Simulation summary

Ga3O3(PO4) (space group R3m), (11-23) surface | DFT (r2SCAN) (remark: may be polar) | E_surf 1.41 J/m^2
Pb3O2Br2 (space group Pnma) | DFT (r2SCAN) | density 7.36 g cm⁻³ | ΔE vs. competing phases -21 meV atom⁻¹ | cohesive energy of the solid 3.64 eV/atom
C49 HfGe2, (021) face | DFT (r2SCAN) | electron work function 4.65 eV
Sc2CoGeSi (space group C2/m, #12), (001) face | DFT (r2SCAN) | electron work function 3.56 eV
BiPd2Te2 (space group P63/mmc, #194) | DFT (r2SCAN) | G 17 GPa | Young's modulus 45 GPa
inverse spinel NiMn2O4 (space group Imma, #74) | DFT (r2SCAN) | G 57 GPa | Young's modulus 154 GPa
Mn2VAl (space group Fm-3m), (331) surface | DFT (r2SCAN) | E_surf 2.15 J/m^2
BaCu4As2 (space group R-3m, #166), (10-14) face | DFT-PBEsol | E_surf 0.78 J/m^2
Na2MgGeO4 (space group Pc, #7) | DFT (r2SCAN) | mean atomic volume 13.3 Å^3/atom
InGeS3 (space group P-31m, #162), neutral v_S, S-rich chemical potentials | r2SCAN+rVV10 | formation energy E_f 1.69 eV
Mo3Al8 (space group C2/m, #12), neutral v_Mo, Mo-rich chemical potentials | DFT (r2SCAN) | formation energy E_f 2.27 eV
Ba3TaAs3O (space group Pnma, #62), Ru_Ta | the study of a defect (r2SCAN+rVV10, along one configuration coordinate) | defect emission linewidth (FWHM) at room temperature 0.28 eV | Huang-Rhys factor of the defect 7.1